Computed values

## Bi₂Sb₄SeTe₈ (space group C2/m), 2D slab, 2-layer slab
SG4 results
ionization potential: 4.78 eV

## Sn₂PtSe₆ (space group P3̄1m), 2D slab, 4-layer slab
HSE06 hybrid DFT results
ionization potential: 6.32 eV

## GeSi₂ (space group Pmna), (001) surface, H-terminated 8.3 Å slab
HSE06 hybrid DFT results
ionization potential: 5.21 eV

## MgZn₂Se₂Te (space group Cm), (010) surface, thickness t = 8.3 Å
r2SCAN meta-GGA results
ionization potential: 5.99 eV